Computed values

orthorhombic Cs$_{5}$SiBiAs$_{2}$(100) (Pnma, No. 62) / DFT-r2SCAN / ionization potential (IP): 2.28 eV
monoclinic Ag$_{2}$CdGeTe$_{4}$ (Pc, No. 7) / AMSET without the carriers' screening of phonons (r²SCAN's bands fitted to HSE06's, with spin-orbit coupling) / AMSET hole drift mobility at T = 900 K: 24 cm² V⁻¹ s⁻¹ / p-type PF_max (AMSET, 900 K): 16.4 μW/(cm K²) / AMSET thermopower at 900 K for 10¹⁹ cm⁻³ hole doping: 410 μV K⁻¹ / p-type zT_max at 900 K for an assumed κ$_{lat}$: 0.95 / second-best-axis μ$_{p}$ at 900 K computed with AMSET: 23 cm² V⁻¹ s⁻¹ / 1/τ$_{POP}$ (holes, pure crystal, 900 K): 94.2 per ps
trigonal SrY$_{3}$Te$_{3}$I$_{2}$ (P3m1, No. 156) / r²SCAN+rVV10 / net magnetic moment μ: 0.00 μ_B/atom
rhombohedral MgP$_{2}$N$_{4}$ (R$\bar{3}$, No. 148) / r²SCAN, Reuss's bound at 300 K / r2SCAN Reuss-averaged bulk modulus at room temperature: 194.7 GPa
monoclinic C$_{20}$H$_{56}$Br (C2, No. 5) / r²SCAN+rVV10 / V/N: 10.0 A^3/atom
tetragonal NiPt$_{2}$In$_{6}$ (I4/mmm, No. 139) / r²SCAN, from the optical spectrum / free-carrier plasma frequency ω$_{p}$: 7.09 eV
Na2ZnSnSe4 (I-42m), window: 150 450 / DFT-HSE06 / HSE06 frequency of the most intense Raman mode in the 150–450 cm⁻¹ range: 200 cm⁻¹ / dS/dΩ of the strongest Raman line within 150–450 cm⁻¹ (HSE06): 4433.7 10⁻⁹ per cm and steradian / HSE06 differential Raman cross section per unit volume summed over all non-LO lines between 150 and 450 cm⁻¹: 6573.3 10⁻⁹ per cm and steradian / HSE06 peak area of the strongest Raman mode in the 150–450 cm⁻¹ region, normalized to the area of the entire spectrum: 51 % / ω$_{max}$(Γ) in HSE06 without LO-TO splitting: 261 cm⁻¹
monoclinic Zn$_{15}$In$_{2}$P$_{12}$ (C2/c, No. 15) / DFT-r2SCAN / net magnetic moment μ: 0.00 μ_B/atom